DFT results

We ran dielectric-dependent PBE0 on an AlN/3C-SiC gate stack (remark: a learned potential made the glass; this method failed its lab check) and found that its calculated band gap of the dielectric is 3.638 eV.

When a Ga2O3/Si3Ge gate stack is calculated with dielectric-dependent PBE0 (remark: a learned potential made the glass; this method failed its lab check), the calculated band gap of the dielectric is 4.686 eV.

When a La2Ti2O7/InGaAs2 gate stack is calculated with dielectric-dependent PBE0 (remark: a learned potential made the glass; this method failed its lab check), the calculated band gap of the dielectric is 5.086 eV.

When a Si0.9Ti0.1O1.71N0.19/Si3Ge gate stack is calculated with dielectric-dependent PBE0 (remark: a learned potential made the glass; this method failed its lab check), the calculated band gap of the dielectric is 7.404 eV.

We ran dielectric-dependent PBE0 on a Si0.9Ba0.1O1.9/InAlAs2 gate stack (remark: a learned potential made the glass; this method failed its lab check) and found that its calculated band gap of the dielectric is 8.278 eV.

When a Ba0.8Ti0.2O1.2/GaN gate stack is calculated with dielectric-dependent PBE0 (remark: a learned potential made the glass), the calculated band gap of the dielectric is 4.648 eV.

We ran dielectric-dependent PBE0 on a B0.6Ti0.4O1.7/GaAs gate stack (remark: a learned potential made the glass; this method failed its lab check) and found that its calculated band gap of the dielectric is 6.527 eV.

When an Y0.9Ti0.1O0.94N0.4/monolayer WSe2 gate stack is calculated with dielectric-dependent PBE0 (remark: a learned potential made the glass; this method failed its lab check), the calculated band gap of the dielectric is 4.032 eV.